Calculated properties

Calculations on TiNiSi2 (space group P4/mmm) with PET-OMat-S (machine-learned potential) yield a volume per atom of 13 Å3/atom. With HISS, we obtain for MnCoPd2Ni2 (space group P2/m) (+1.5% uniaxial strain along [010]) (remark: doubtful: it relaxed to a cell whose proportions differ from the given one's by over 8%) a volume per atom of 14 Å3/atom.